Simulation summary

Compound; Case; Functional; Remark; Result
amorphous mixed oxide of indium, gallium and zinc in the atomic proportions 1:4:1; "Ga atom (bonded to 4 O and 1 H; to 4 O without the defect; 1.68 Å from the defect) at an O vacancy holding one H (charge +1; as H on metal; the missing O was bonded to 2 Ga and 1 Zn; nearest metals Zn at 1.6 Å, Ga at 1.7 Å, Ga at 3.1 Å, Ga at 3.1 Å and Ga at 3.3 Å)"; r2SCAN meta-GGA; "such values missed their lab check; a learned potential made the glass"; "⁷¹Ga QCC (C_Q) 11.4 MHz; asymmetry ηQ of the quadrupole coupling tensor 0.62"
amorphous ternary oxide containing gallium and zinc in a mole ratio of 2 to 1; "Ga atom (bonded to 4 O; 3.05 Å from the defect) at interstitial H (charge +1; as a hydroxyl; nearest metals Ga at 2.3 Å, Zn at 2.6 Å, Zn at 2.6 Å, Ga at 3.1 Å and Zn at 3.1 Å)"; LAK on r2SCAN geometries; "such values missed their lab check; a learned potential made the glass"; ⁷¹Ga QCC (C_Q) 12.1 MHz
amorphous In-Ga oxide (In:Ga = 2:1); Ga atom (bonded to 4 O at 1.85 to 1.96 Å), defect-free, quenched sample 8; r2SCAN with semicore states; "such values missed their lab check; a learned potential made the glass"; ⁷¹Ga QCC (C_Q) 18.5 MHz
amorphous In-Ga oxide (In:Ga = 1:5); Ga atom (bonded to 4 O at 1.83 to 1.89 Å), defect-free, quenched sample 5; LAK on r2SCAN geometries; "such values missed their lab check; a learned potential made the glass; the sign means little, as η is near 1"; ⁷¹Ga QCC (C_Q) 9.1 MHz
amorphous ternary oxide containing gallium and zinc in a mole ratio of 5 to 1; "Ga atom (bonded to 4 O; to 5 O without the defect; 1.95 Å from the defect) at an O vacancy (charge +2; the missing O was bonded to 3 Ga and 1 Zn; nearest metals Ga at 1.9 Å, Ga at 2.3 Å, Zn at 2.5 Å, Ga at 2.8 Å and Ga at 3.0 Å)"; r2SCAN meta-GGA; "such values missed their lab check; a learned potential made the glass; includes a lasting rearrangement of the glass"; "⁷¹Ga QCC (C_Q) 13.1 MHz; asymmetry ηQ of the quadrupole coupling tensor 0.49"
amorphous mixed oxide of indium, gallium and zinc in the atomic proportions 1:2:1; "Ga atom (bonded to 4 O; 3.61 Å from the defect) at an O vacancy (charge +2; the missing O was bonded to 1 In, 1 Ga and 1 Zn; nearest metals Zn at 2.4 Å, Ga at 2.8 Å, In at 2.9 Å, Ga at 3.1 Å and Ga at 3.2 Å)"; r2SCAN meta-GGA; "such values missed their lab check; a learned potential made the glass"; "⁷¹Ga QCC (C_Q) 9.7 MHz; asymmetry ηQ of the quadrupole coupling tensor 0.73"
amorphous mixed oxide of indium, gallium and zinc in the atomic proportions 3:2:1; "Ga atom (with a share of the trapped electrons; neighbours O at 1.85, 1.90 and 1.95 Å; nearest metal Ga at 2.44 Å; 1.77 Å from the defect) at an O vacancy (charge 0; the missing O was bonded to 2 In and 2 Ga; nearest metals Ga at 1.7 Å, Ga at 1.8 Å, In at 2.0 Å, In at 2.4 Å and In at 3.5 Å)"; r2SCAN meta-GGA; "such values missed their lab check; a learned potential made the glass; includes a lasting rearrangement of the glass; the sign means little, as η is near 1"; "⁷¹Ga QCC (C_Q) 18.3 MHz; asymmetry ηQ of the quadrupole coupling tensor 0.99"
amorphous mixed oxide of indium, gallium and zinc in the atomic proportions 2:3:1; "Ga atom (bonded to 4 O; 2.30 Å from the defect) at interstitial H (charge -1; as a hydroxyl; nearest metals Ga at 2.3 Å, In at 2.8 Å, In at 2.8 Å, In at 2.9 Å and Ga at 2.9 Å)"; HSE06 on r2SCAN geometries; "such values missed their lab check; a learned potential made the glass; metals trap two of the electrons, and in HSE06 such forms are almost never as stable as charge +1; includes a lasting rearrangement of the glass"; ⁷¹Ga QCC (C_Q) -15.7 MHz
amorphous form of Ga2O3; "Ga atom (bonded to 4 O; 3.95 Å from the defect) at an O vacancy (charge +2; the missing O was bonded to 4 Ga; nearest metals Ga at 2.1 Å, Ga at 2.2 Å, Ga at 2.3 Å, Ga at 2.5 Å and Ga at 3.4 Å)"; HSE06 on r2SCAN geometries; "such values missed their lab check; a learned potential made the glass"; ⁷¹Ga QCC (C_Q) 9.1 MHz
amorphous In-Ga oxide (In:Ga = 1:2); "Ga atom (neighbours O at 1.83, 1.89, 1.90 and 1.91 Å; H at 1.74 Å; nearest metal In at 2.90 Å; 1.74 Å from the defect) at interstitial H (charge -1; as H on metal; nearest metals Ga at 1.7 Å, In at 1.9 Å, In at 2.4 Å, Ga at 2.9 Å and Ga at 3.4 Å)"; LAK on r2SCAN geometries; "such values missed their lab check; a learned potential made the glass; usually not the lowest form at this charge"; "⁷¹Ga QCC (C_Q) 18.7 MHz; asymmetry ηQ of the quadrupole coupling tensor 0.14"
amorphous ternary oxide containing gallium and zinc in a mole ratio of 1 to 1; Ga atom (bonded to 4 O at 1.82 to 1.96 Å), quenched, defect-free, sample ID 4; r2SCAN with semicore states; "such values missed their lab check; a learned potential made the glass"; ⁷¹Ga QCC (C_Q) -31.5 MHz
amorphous ternary oxide containing gallium and zinc in a mole ratio of 1 to 2; Ga atom (bonded to 4 O at 1.79 to 1.89 Å), quenched, defect-free, sample ID 6; r2SCAN with semicore states; "such values missed their lab check; a learned potential made the glass; the sign means little, as η is near 1"; ⁷¹Ga QCC (C_Q) -19.8 MHz